Simulation summary

- HfNiGe (Pnma): PBE largest atomic spin magnetic moment 0.000 μ_B
- Sr$_2$GaMnO$_5$F (Pmmm, #47), +4.5% shear strain between [100] and [001]: r2SCAN (remark: not the ground state) largest atomic spin magnetic moment 2.447 μ_B
- Rb$_2$V$_3$O$_8$ (P4bm, #100): r2SCAN largest atomic spin magnetic moment 0.950 μ_B
- Cu$_5$CdVO$_6$ (Cc, #9): r2SCAN largest atomic spin magnetic moment 1.000 μ_B